crystal & space group & case & method & result \\
\hline
GdPtCd & P6̄2m, no. 189 & - & DFT (r2SCAN) & calculated energy band gap 0.0 eV \\
Zr₂Fe₃Si₄ & Cmce, no. 64 & NSP calculation & DFT (r2SCAN) & cell volume per atom 13 Å^3/atom \\
BiTeI & P3m1, no. 156 & - & HSE06+D3 & net magnetic moment μ 0.0 μB/atom \\
cubic Ca₂Si & - & - & diffusion Monte Carlo on cohesion (with LDA's fixed nodes) & cohesive energy E_coh from diffusion quantum Monte Carlo 3.29 eV/atom \\